Simulation summary

We ran r²SCAN on N on O's site in amorphous InGaZnO4 (at an O site originally bonded to Ga at 1.89 Å, Zn at 2.07 Å, In at 2.13 Å, Zn at 2.15 Å) (remark: a learned potential made the glass; not checked against measurements, and a related check on crystals missed; the RPA puts such levels lower in energy; one site in one model) and found that its (+/-) defect level below the bottom of the conduction band is 0.49 eV.